At the DFT (PBEsol) level, tetragonal YOCl in P4/nmm, no. 129 (-1.5% biaxial strain in the (001) plane) shows a static dielectric constant of 15.0.

According to DFT (PBEsol), cubic CsAlO2 in Fd-3m, no. 227 has a static dielectric constant of 14.7.

At the DFT (PBEsol) level, cubic HfOS in P2_13, no. 198 shows a static dielectric constant of 15.9.

At the DFT (PBEsol) level, orthorhombic GeSiO4 in C222_1, no. 20 (+1% uniaxial strain along [001]) shows a static dielectric constant of 4.8.